DFT results

hybrid DFT (HSE06) gives tetragonal Cd3Hg2S3Te2 (space group I-4m2) (uniaxial ε_[001] = +2.4%, ε⊥ = 0) a mean NN distance of 2.654 Å, a minimum first-shell distance around Te of 2.819 Å and a first-shell Te bond distance (max.) of 2.824 Å.
DFT (PBEsol) predicts that Cu8Pb (space group I4/mmm) has a N(E) within ~0.2 eV of EF of 0.301 states/eV per atom.
r²SCAN+D3(BJ) predicts that monoclinic C4H4Cl2HgN2O (space group P2_1/c) (remark: doubtful: two programs disagree under rVV10) has an effective mass of electrons of 2.14 m_0.
MACE-MPA-0+D3(BJ) (machine-learned potential) predicts that triclinic Li4H16As3PC4O12 (space group P1) has a volume per atom of 10.8 Å³/atom.
AM05 predicts that tetragonal AgHgCdSiS4 (space group I-4) (remark: doubtful: it includes the strain energy of another functional's geometry) has a formation enthalpy of -0.27 eV atom⁻¹.
DFT (PBEsol) predicts that rhombohedral KScSeTe (space group R3m) has an effective mass of electrons of 0.61 m_0.
HISS+SOC predicts that monoclinic C7H3F2P (space group P2_1/m) has a theoretical E_gap of 3.68 eV.
DFT (PBEsol) gives monoclinic Ba2GeTe4 (space group P2_1/m) a theoretical E_gap of 0.30 eV.
DFT (r2SCAN) gives AgPtAu6 (space group I4/mmm) (+1.5% biaxial strain in the (110) plane) a volume per atom of 17.3 Å³/atom.
DFT (r2SCAN) gives monoclinic Mn2Pt3Ni2 (space group Cm) a formation enthalpy of -0.30 eV atom⁻¹.
DFT (PBEsol) predicts that anatase (titanium dioxide) ([100] axis strained uniaxially by -1.5%) (remark: doubtful: two programs disagree under PBEsol) has a R at 589 nm of 21.93 % and a k (193 nm) of 0.907.
r²SCAN+rVV10 gives phenanthrene (C14H10) a theoretical minimum direct energy gap of 3.075 eV.
DFT (PBEsol) gives tetragonal MgPd5Cu2 (space group I4/mmm) (remark: without LO-TO splitting) an ω_max(Γ) of 266 1/cm.
DFT (r2SCAN) gives orthorhombic La2FeRhGe4 (space group Amm2) a formation enthalpy of -0.69 eV atom⁻¹.
rVV10 gives triclinic C7H10O5 (space group P1) (remark: doubtful) an effective mass of electrons of 3.84 m_0.
DFT (r2SCAN) gives PbSn2HgSe4 (space group Imma) (Imma order with 62% unlike pairs) a formation enthalpy of -0.39 eV atom⁻¹.
r²SCAN+rVV10 gives HfZr4Se5Te5 (space group P3m1) a theoretical E_gap of 0.00 eV.
DFT (r2SCAN) gives trigonal Ti2V2Cu3 (space group P3m1) a N(E) within ~0.2 eV of EF of 1.287 states/eV per atom.
vdW-DF-cx gives tetragonal CaAgPb2 (space group P4/nmm) a formation enthalpy of -0.28 eV atom⁻¹.
DFT (PBEsol) predicts that chalcopyrite copper indium telluride has a polycrystalline shear modulus in the Voigt-Reuss-Hill approximation of 20.88 GPa, an E_Hill of 55.10 GPa, an elastic constant C11 of 68.48 GPa, an elastic constant C12 of 42.82 GPa, an elastic constant C13 of 42.01 GPa and an elastic constant C33 of 67.91 GPa. In the lab, it shows a Young's modulus of 64 GPa (chalcopyrite, ultrasound).
PBEsol+DMFT predicts that Y2TiMoCSi2 (space group Cm) (Cm order with 33% unlike pairs) has a largest persistent d-electron local moment in the paramagnet of 0.531 μB, a largest instantaneous d-shell magnetic moment of 1.734 μB and a quasiparticle mass enhancement factor m*/mb of 1.285.
r²SCAN+rVV10 gives tetragonal XeF2 (xenon difluoride) (space group I4/mmm) ([001] axis strained uniaxially by -0.75%) a hole effective mass (harmonic mean over directions) of 1.837 m_0.
HSEsol predicts that Mg2TiO4 (space group P4122) has a theoretical E_gap of 5.22 eV.
DFT (PBEsol) predicts that Cd4HgZnSe6 (space group P3m1) (remark: without LO-TO splitting) has an ω_max(Γ) of 221 1/cm.
hybrid DFT (HSE06) predicts that MnPt3Ni4 (space group P4/mmm) (+1% biaxial strain in the (001) plane, other dimensions held) (remark: not the ground state) has a N(E) within ~0.2 eV of EF of 0.377 states/eV per atom, a near-EF spin polarization of -42.83 % and a largest local spin magnetic moment μ_spin of 3.951 μB.
DFT (r2SCAN) predicts that monoclinic In2AlPAs2 (space group Pm) has a theoretical E_gap of 0.92 eV.
DFT (r2SCAN) gives scrutinyite (lead dioxide) a formation enthalpy of -1.00 eV atom⁻¹. As measured, PbO2 (Pbcn) has a formation enthalpy of -63.2 kcal/mol (α, 298 K).
PET-MAD-S 1.6 (machine-learned potential) gives HgZnSSe (space group R3m) a min. optical phonon freq. at Γ (imag. as negative) of 34.51 1/cm.
DFT (r2SCAN) predicts that orthorhombic Sn3GeO8 (space group Pmmm) (+1% (010) biaxial strain) has a volume per atom of 11.7 Å³/atom.
optB88-vdW+SOC predicts that Co (space group Fm-3m) (spins parallel) has a magnetization M of 1.59 μB/atom. In experiments on Co (close-packed cubic, Fm-3m), the saturation moment per atom is 1.7 μB.
DFT (r2SCAN) predicts that monoclinic Au2MnSiS3Te (space group Cm) has a largest local spin magnetic moment μ_spin of 4.296 μB.
r²SCAN+D3(BJ) gives tetragonal CBrN (space group I4mm) an effective mass of electrons of 0.74 m_0.